DFT results

According to r2SCAN, Cu4Sc3Si4 (Immm, orthorhombic) has an elongation of the equilibrium morphology of 1, a flatness of the Wulff polyhedron of 1.116, a relative area of the most exposed facet family in the Wulff construction of 42 %, a weighted surface energy γ̄ (Wulff shape) of 1.66 J m⁻², an E_f of a 5 nm nanoparticle of -0.456 eV atom⁻¹ and a Wulff shape sphericity Ψ of 0.94. At the r2SCAN level, CaIn (I4/mmm) shows an elongation of the equilibrium morphology of 1, a flatness of the Wulff polyhedron of 1.006, a relative area of the most exposed facet family in the Wulff construction of 52 %, a weighted surface energy γ̄ (Wulff shape) of 0.70 J m⁻², an E_f of a 5 nm nanoparticle of -0.428 eV atom⁻¹ and a Wulff shape sphericity Ψ of 0.94. According to r2SCAN, NiScY2 (Pnma, orthorhombic) has an elongation of the equilibrium morphology of 1.01, a flatness of the Wulff polyhedron of 1.01, a relative area of the most exposed facet family in the Wulff construction of 18 %, a weighted surface energy γ̄ (Wulff shape) of 1.21 J m⁻², an E_f of a 5 nm nanoparticle of 0.030 eV atom⁻¹ and a Wulff shape sphericity Ψ of 0.97. At the r2SCAN+rVV10 level, CrNi2Te3 (P21/m, monoclinic) shows an elongation of the equilibrium morphology of 1.06, a flatness of the Wulff polyhedron of 3.22, a relative area of the most exposed facet family in the Wulff construction of 58 %, a weighted surface energy γ̄ (Wulff shape) of 0.43 J m⁻², an E_f of a 5 nm nanoparticle of -0.143 eV atom⁻¹ and a Wulff shape sphericity Ψ of 0.73. At the r2SCAN level, B4Mo3Nb (Amm2, orthorhombic) shows an elongation of the equilibrium morphology of 1.03, a flatness of the Wulff polyhedron of 1.02, a relative area of the most exposed facet family in the Wulff construction of 51 %, a weighted surface energy γ̄ (Wulff shape) of 2.96 J m⁻², an E_f of a 5 nm nanoparticle of -0.352 eV atom⁻¹ and a Wulff shape sphericity Ψ of 0.93. According to r2SCAN+rVV10, Ca2InPt2 (C2/c, monoclinic) has an elongation of the equilibrium morphology of 1.12, a flatness of the Wulff polyhedron of 1.01, a relative area of the most exposed facet family in the Wulff construction of 17 %, a weighted surface energy γ̄ (Wulff shape) of 1.166 J m⁻², an E_f of a 5 nm nanoparticle of -0.753 eV atom⁻¹ and a Wulff shape sphericity Ψ of 0.96. According to r2SCAN, S2Y3 (R-3m, rhombohedral) has an elongation of the equilibrium morphology of 1.14, a flatness of the Wulff polyhedron of 1, a relative area of the most exposed facet family in the Wulff construction of 96 %, a weighted surface energy γ̄ (Wulff shape) of 0.76 J m⁻² and an E_f of a 5 nm nanoparticle of -1.657 eV atom⁻¹. At the r2SCAN level, AlSi3Ti2 (Amm2, orthorhombic) shows an elongation of the equilibrium morphology of 1.13, a flatness of the Wulff polyhedron of 1.06, a relative area of the most exposed facet family in the Wulff construction of 39 %, a weighted surface energy γ̄ (Wulff shape) of 1.78 J m⁻², an E_f of a 5 nm nanoparticle of -0.347 eV atom⁻¹ and a Wulff shape sphericity Ψ of 0.94. At the r2SCAN+rVV10 level, Sr3Sn4Bi (I4/mcm) (remark: with most of the surface rearranged) shows an elongation of the equilibrium morphology of 1, a flatness of the Wulff polyhedron of 1, a weighted surface energy γ̄ (Wulff shape) of 0.64 J m⁻², an E_f of a 5 nm nanoparticle of -0.566 eV atom⁻¹, a Wulff shape sphericity Ψ of 0.95 and an area fraction of {001} facets in the Wulff shape of 21.5 %. According to r2SCAN, Gd3Pd5 (Cmcm) has an elongation of the equilibrium morphology of 1.04, a flatness of the Wulff polyhedron of 1.02, a relative area of the most exposed facet family in the Wulff construction of 30 %, a weighted surface energy γ̄ (Wulff shape) of 1.253 J m⁻², an E_f of a 5 nm nanoparticle of -0.674 eV atom⁻¹ and a Wulff shape sphericity Ψ of 0.96. At the r2SCAN level, Ca3Ga3N5 (P-1) shows an elongation of the equilibrium morphology of 1.31, a flatness of the Wulff polyhedron of 1.06, a relative area of the most exposed facet family in the Wulff construction of 19 %, a weighted surface energy γ̄ (Wulff shape) of 1.154 J m⁻², an E_f of a 5 nm nanoparticle of -0.715 eV atom⁻¹ and a Wulff shape sphericity Ψ of 0.91. At the r2SCAN+rVV10 level, GeHf2 (I4/mcm, tetragonal) shows an elongation of the equilibrium morphology of 1, a flatness of the Wulff polyhedron of 1.059, a weighted surface energy γ̄ (Wulff shape) of 2.35 J m⁻², an E_f of a 5 nm nanoparticle of -0.396 eV atom⁻¹ and a Wulff shape sphericity Ψ of 0.96. At the r2SCAN+rVV10 level, Hf3ScSi4 (Pm, monoclinic) shows an elongation of the equilibrium morphology of 1.06, a flatness of the Wulff polyhedron of 1.091, a relative area of the most exposed facet family in the Wulff construction of 32 %, a weighted surface energy γ̄ (Wulff shape) of 1.94 J m⁻², an E_f of a 5 nm nanoparticle of -0.604 eV atom⁻¹ and a Wulff shape sphericity Ψ of 0.93. At the r2SCAN level, Ca3Pt2Zn2P4 (P-3m1) shows an elongation of the equilibrium morphology of 1, a flatness of the Wulff polyhedron of 1.438, a relative area of the most exposed facet family in the Wulff construction of 49 %, a weighted surface energy γ̄ (Wulff shape) of 0.77 J m⁻², an E_f of a 5 nm nanoparticle of -0.939 eV atom⁻¹ and a Wulff shape sphericity Ψ of 0.89. At the r2SCAN level, Y2PbS (I41/amd) shows an elongation of the equilibrium morphology of 1.08, a flatness of the Wulff polyhedron of 1, a relative area of the most exposed facet family in the Wulff construction of 68 %, a weighted surface energy γ̄ (Wulff shape) of 0.60 J m⁻², an E_f of a 5 nm nanoparticle of -1.294 eV atom⁻¹ and an area fraction of {001} facets in the Wulff shape of 31.6 %. At the r2SCAN level, Lu2O5Zr (Cmcm, orthorhombic) shows an elongation of the equilibrium morphology of 1.11, a flatness of the Wulff polyhedron of 1.17, a relative area of the most exposed facet family in the Wulff construction of 46 %, a weighted surface energy γ̄ (Wulff shape) of 1.08 J m⁻², an E_f of a 5 nm nanoparticle of -3.654 eV atom⁻¹ and a Wulff shape sphericity Ψ of 0.87. According to r2SCAN, Ga2O4V (Imma, orthorhombic) has an elongation of the equilibrium morphology of 1.03, a flatness of the Wulff polyhedron of 1.21, a relative area of the most exposed facet family in the Wulff construction of 39 %, a weighted surface energy γ̄ (Wulff shape) of 0.904 J m⁻², an E_f of a 5 nm nanoparticle of -2.061 eV atom⁻¹ and a Wulff shape sphericity Ψ of 0.91. According to r2SCAN, Sc5Hf3N8 (R-3m) has an elongation of the equilibrium morphology of 1, a flatness of the Wulff polyhedron of 1, a relative area of the most exposed facet family in the Wulff construction of 100 %, a weighted surface energy γ̄ (Wulff shape) of 1.563 J m⁻², an E_f of a 5 nm nanoparticle of -1.987 eV atom⁻¹ and a Wulff shape sphericity Ψ of 0.81. At the optB86b-vdW level, NaTe6Zr3 (P-3m1, trigonal) shows an elongation of the equilibrium morphology of 1, a flatness of the Wulff polyhedron of 2.39, a relative area of the most exposed facet family in the Wulff construction of 50 %, a weighted surface energy γ̄ (Wulff shape) of 0.40 J m⁻², an E_f of a 5 nm nanoparticle of -0.815 eV atom⁻¹ and a Wulff shape sphericity Ψ of 0.80. According to r2SCAN+rVV10, Li2CdSiTe4 (I-42m) (remark: with most of the surface rearranged) has an elongation of the equilibrium morphology of 1, a flatness of the Wulff polyhedron of 1.07, a relative area of the most exposed facet family in the Wulff construction of 42 %, a weighted surface energy γ̄ (Wulff shape) of 0.45 J m⁻², an E_f of a 5 nm nanoparticle of -0.495 eV atom⁻¹ and a Wulff shape sphericity Ψ of 0.95. At the r2SCAN level, perovskite CaO3Rh shows an elongation of the equilibrium morphology of 1.01, a flatness of the Wulff polyhedron of 1.006, a weighted surface energy γ̄ (Wulff shape) of 1.45 J m⁻², an E_f of a 5 nm nanoparticle of -1.766 eV atom⁻¹ and a Wulff shape sphericity Ψ of 0.96. According to r2SCAN, perovskite CaO3Tc has an elongation of the equilibrium morphology of 1, a flatness of the Wulff polyhedron of 1.08, a weighted surface energy γ̄ (Wulff shape) of 1.595 J m⁻², an E_f of a 5 nm nanoparticle of -2.287 eV atom⁻¹ and a Wulff shape sphericity Ψ of 0.95. At the r2SCAN level, Zr6NiTe2 (P-62m) shows an elongation of the equilibrium morphology of 1.21, a flatness of the Wulff polyhedron of 1, a relative area of the most exposed facet family in the Wulff construction of 41 %, a weighted surface energy γ̄ (Wulff shape) of 1.46 J m⁻², an E_f of a 5 nm nanoparticle of -0.414 eV atom⁻¹ and a Wulff shape sphericity Ψ of 0.95. At the r2SCAN+rVV10 level, F10Tl4Zn3 (I4/mmm, tetragonal) shows an elongation of the equilibrium morphology of 1, a flatness of the Wulff polyhedron of 2.165, a relative area of the most exposed facet family in the Wulff construction of 53 %, a weighted surface energy γ̄ (Wulff shape) of 0.38 J m⁻² and an E_f of a 5 nm nanoparticle of -2.270 eV atom⁻¹. At the r2SCAN+rVV10 level, AlCu2GaO4 (P-3m1, trigonal) shows an elongation of the equilibrium morphology of 1.84, a flatness of the Wulff polyhedron of 1, a relative area of the most exposed facet family in the Wulff construction of 70 %, a weighted surface energy γ̄ (Wulff shape) of 1.44 J m⁻², an E_f of a 5 nm nanoparticle of -1.803 eV atom⁻¹ and a Wulff shape sphericity Ψ of 0.87. According to r2SCAN+rVV10, ThGe2 (Cmmm) (remark: with most of the surface rearranged) has an elongation of the equilibrium morphology of 1.05, a flatness of the Wulff polyhedron of 1.16, a relative area of the most exposed facet family in the Wulff construction of 17 %, a weighted surface energy γ̄ (Wulff shape) of 1.301 J m⁻², an E_f of a 5 nm nanoparticle of -0.454 eV atom⁻¹ and a Wulff shape sphericity Ψ of 0.96. According to r2SCAN+rVV10, BiSb2Te3 (P-3m1, trigonal) has an elongation of the equilibrium morphology of 1, a flatness of the Wulff polyhedron of 2.7, a relative area of the most exposed facet family in the Wulff construction of 53 %, a weighted surface energy γ̄ (Wulff shape) of 0.295 J m⁻², an E_f of a 5 nm nanoparticle of -0.065 eV atom⁻¹ and a Wulff shape sphericity Ψ of 0.78. According to r2SCAN+rVV10, MgHg4Se5 (I-4m2) has an elongation of the equilibrium morphology of 1, a flatness of the Wulff polyhedron of 1.464, a weighted surface energy γ̄ (Wulff shape) of 0.33 J m⁻², an E_f of a 5 nm nanoparticle of -0.387 eV atom⁻¹ and a Wulff shape sphericity Ψ of 0.88. According to r2SCAN+rVV10, BiCdSb (C2/m, monoclinic) has an elongation of the equilibrium morphology of 1.15, a flatness of the Wulff polyhedron of 1.044, a relative area of the most exposed facet family in the Wulff construction of 36 %, a weighted surface energy γ̄ (Wulff shape) of 0.36 J m⁻² and an E_f of a 5 nm nanoparticle of 0.192 eV atom⁻¹. According to r2SCAN+rVV10, BiIn4Te3 (I4/mmm, tetragonal) has an elongation of the equilibrium morphology of 1, a flatness of the Wulff polyhedron of 1.04, a weighted surface energy γ̄ (Wulff shape) of 0.453 J m⁻², an E_f of a 5 nm nanoparticle of -0.204 eV atom⁻¹ and a Wulff shape sphericity Ψ of 0.92. According to r2SCAN+rVV10, Li3Mg (Pmm2, orthorhombic) has an elongation of the equilibrium morphology of 1.01, a flatness of the Wulff polyhedron of 1.005, a relative area of the most exposed facet family in the Wulff construction of 27 %, a weighted surface energy γ̄ (Wulff shape) of 0.66 J m⁻², an E_f of a 5 nm nanoparticle of 0.085 eV atom⁻¹ and a Wulff shape sphericity Ψ of 0.97. According to r2SCAN, B2La5N6 (C2/m, monoclinic) has an elongation of the equilibrium morphology of 1.12, a flatness of the Wulff polyhedron of 1.022, a relative area of the most exposed facet family in the Wulff construction of 26 %, a weighted surface energy γ̄ (Wulff shape) of 1.08 J m⁻², an E_f of a 5 nm nanoparticle of -1.398 eV atom⁻¹ and a Wulff shape sphericity Ψ of 0.91.